compound & space group & theory & remark & energy of mixing from PbGeCl6 and PbSiCl6 in the P312 structure [meV/atom] \\
\hline
Pb$_3$Si$_2$GeCl$_{18}$ & R32 & MACE-MPA-0+D3(BJ) (machine-learned potential) & doubtful: the cell and its end members may not have kept one structure & -3.862 \\